Computed values

At the r²SCAN+rVV10 level, a short-circuited metal-insulator-metal stack (metal: Au(111), insulator: wurtzite ZnO(0001)) (tFE = 8 cation layers, Au (FCC) strained to match the FE, single domain, abrupt metal/FE interfaces) (remark: not checked against measurements) shows a bulk ⟨Δz⟩ (mean out-of-plane polar cation–anion offset) of 0.63 angstrom.
At the r²SCAN+rVV10 level, a slab of Pca2_1 ZrO₂(111) in contact on both sides with the Si face of short-circuited NiSi₂(111) electrodes (6 cation layers, fluorite (C1) NiSi₂ pseudomorphic to the film, single ferroelectric domain, abrupt junctions, P relative to centrosymmetric cubic fluorite) (remark: not checked against measurements) shows a bulk ⟨Δz⟩ (mean out-of-plane polar cation–anion offset) of 0.17 angstrom.
At the r²SCAN+rVV10 level, a shorted capacitor of polar (Pca21) HfO2 (111) between Si-ended CoSi2(111) electrodes (6 cation planes thick, fluorite-type CoSi2 strained to fit the film, abrupt single-domain model, polarization counted from cubic fluorite) (remark: not checked against measurements) shows a bulk ⟨Δz⟩ (mean out-of-plane polar cation–anion offset) of 0.17 angstrom.
At the r²SCAN+rVV10 level, a shorted capacitor of wurtzite AlN (0001) between MoSi2(110) electrodes (8 cation planes thick, tetragonal MoSi2 strained to fit the film, abrupt single-domain model) (remark: not checked against measurements) shows a bulk ⟨Δz⟩ (mean out-of-plane polar cation–anion offset) of 0.59 angstrom.
According to r²SCAN+rVV10, a shorted parallel-plate capacitor made of (0001)-oriented WZ Zn₀.₆₇Mg₀.₃₃O and (111)-oriented, tantalum-terminated TaN electrodes (8-cation-layer film, minority cations ordered in zigzag chains, rocksalt TaN electrodes strained to the film lattice, monodomain) (remark: not checked against measurements) has a bulk ⟨Δz⟩ (mean out-of-plane polar cation–anion offset) of 0.61 angstrom.
At the r²SCAN+rVV10 level, a short-circuited capacitor of tetragonal P4mm BaTiO₃(001) with Ru-terminated RuAl(001) electrodes (16 cation planes thick, ending in TiO2 below and BaO above, CsCl-type RuAl strained to fit the film, abrupt single-domain model, polarized away from the top interface) (remark: not checked against measurements) shows a bulk ⟨Δz⟩ (mean out-of-plane polar cation–anion offset) of 0.14 angstrom.
At the r²SCAN+rVV10 level, (0001)-oriented wurtzite-type Al₀.₇₅Sc₀.₂₅N between Co(0001) electrodes at zero bias (hcp cobalt contacts strained to fit a film 8 cation layers thick, ordered alloy with the less common cation in zigzag chains, sharp interfaces, single polarization domain) (remark: not checked against measurements) shows a bulk ⟨Δz⟩ (mean out-of-plane polar cation–anion offset) of 0.55 angstrom.
At the r²SCAN+rVV10 level, the short-circuited Ir/o-Hf₀.₅Zr₀.₅O₂/Ir heterostructure (polar Pca2_1 phase, all layers (001)-oriented) (tFE = 8 cation layers, ordered alloy, Ir (FCC) strained to match the FE, single domain, abrupt metal/FE interfaces, P = 0 for cubic fluorite) (remark: not checked against measurements) shows a bulk ⟨Δz⟩ (mean out-of-plane polar cation–anion offset) of 0.29 angstrom.
According to r²SCAN+rVV10, (0001)-oriented wurtzite-type AlN between Ti(0001) electrodes at zero bias (8 cation planes thick, hcp Ti strained to fit the film, single domain) (remark: not checked against measurements) has a bulk ⟨Δz⟩ (mean out-of-plane polar cation–anion offset) of 0.59 angstrom.
At the r²SCAN+rVV10 level, a shorted capacitor of tetragonal (P4mm) BaTiO3 (001) between V(001) electrodes (16 cation planes thick, ending in TiO2 below and BaO above, bcc V strained to fit the film, abrupt single-domain model, polarized away from the top interface, reached by spontaneous reversal from the opposite polarity) (remark: not checked against measurements) shows a bulk ⟨Δz⟩ (mean out-of-plane polar cation–anion offset) of 0.14 angstrom.
At the r²SCAN+rVV10 level, a shorted capacitor of polar (Pca21) ZrO2 (001) between Pd(111) electrodes (8 cation planes thick, fcc Pd strained to fit the film, abrupt single-domain model, polarization counted from cubic fluorite) (remark: not checked against measurements) shows a bulk ⟨Δz⟩ (mean out-of-plane polar cation–anion offset) of 0.29 angstrom.
According to r²SCAN+rVV10, the Hf/o-HfO₂/Hf stack in short circuit ((001)-oriented Pca2_1 film, (0001)-oriented metal) (t = 8 cation layers, hcp Hf strained to film, monodomain, abrupt interfaces, P = 0 for cubic fluorite) (remark: not checked against measurements) has a bulk ⟨Δz⟩ (mean out-of-plane polar cation–anion offset) of 0.29 angstrom.
At the r²SCAN+rVV10 level, a shorted capacitor of tetragonal (P4mm) PbTiO3 (001) between TiN(001) electrodes (17 cation planes thick, ending in PbO, rock-salt TiN strained to fit the film, abrupt single-domain model) (remark: not checked against measurements) shows a bulk ⟨Δz⟩ (mean out-of-plane polar cation–anion offset) of 0.41 angstrom.
At the r²SCAN+rVV10 level, a shorted parallel-plate capacitor made of (0001)-oriented WZ Zn₀.₆₇Mg₀.₃₃O and (111)-oriented, nitrogen-terminated NbN electrodes (8 cation layers thick, ordered alloy with minority cations in zigzag chains, rock-salt NbN strained to match the film, abrupt interfaces, single domain) (remark: not checked against measurements) shows a bulk ⟨Δz⟩ (mean out-of-plane polar cation–anion offset) of 0.61 angstrom.
At the r²SCAN+rVV10 level, a shorted parallel-plate capacitor made of (0001)-oriented WZ GaN and (111)-oriented, tantalum-terminated TaC electrodes (8 cation layers thick, rock-salt TaC strained to match the film, single domain) (remark: not checked against measurements) shows a bulk ⟨Δz⟩ (mean out-of-plane polar cation–anion offset) of 0.64 angstrom.
At the r²SCAN+rVV10 level, a shorted capacitor of wurtzite Al0.75Sc0.25N (0001) between W(110) electrodes (8 cation planes thick, ordered alloy with zigzag chains of the rarer cation, bcc W strained to fit the film, abrupt single-domain model) (remark: not checked against measurements) shows a bulk ⟨Δz⟩ (mean out-of-plane polar cation–anion offset) of 0.55 angstrom.